Computed values

When CoNiCu (space group I4mm) is calculated with PBEsol, the magnetic moment is 0.7 μB/atom.

When FeCoNi$_{4}$B$_{6}$ (space group Cm) is calculated with LDA, the magnetic moment is 0.1 μB/atom.

When the MnGaGe(100) surface (space group P4/nmm) (thickness t = 7.9 Å) is calculated with r²SCAN, the magnetic moment is 1.1 μB/atom.

We ran vdW-DF-C09 on the rock-salt MnO(001) surface (thickness t = 8.7 Å) (remark: not the ground state) and found that its magnetic moment is 2.3 μB/atom.

We ran HSEsol on a two-dimensional structure of TiCrS$_{4}$ (space group P2/m) (1L) and found that its magnetic moment is 0.4 μB/atom.

We ran LDA on a two-dimensional structure of VF$_{4}$ (space group P2$_{1}$/c) (1L) and found that its magnetic moment is 0.2 μB/atom.

When a two-dimensional structure of CrSiTe$_{3}$ (space group R$\bar{3}$) (layer count 2) is calculated with rev-vdW-DF2, the magnetic moment is 0.6 μB/atom.

We ran r2SCAN+rVV10 on a sheet of Ti2Cl3Br3 (space group R3) (2 layers) and found that its magnetic moment is 0.2 μB/atom.

When a (010) film of CoFe (about 12 Å thick ({110} on the underlying cubic axes), with Mo for the outermost Fe) is calculated with PBEsol, the magnetic moment is 1.5 μB/atom.

We ran r²SCAN on the VNiSi(110) surface (space group F$\bar{4}$3m) (thickness t = 5.8 Å) (remark: doubtful) and found that its magnetic moment is 0.1 μB/atom.

When the CoPdNi(11$\bar{2}$0) surface (space group P3m1) (thickness t = 5.2 Å) is calculated with revPBE, the magnetic moment is 1.0 μB/atom.

When the (100) surface of orthorhombic MnP (space group Pnma) (5.2 Å film) is calculated with PBE, the magnetic moment is 1.2 μB/atom.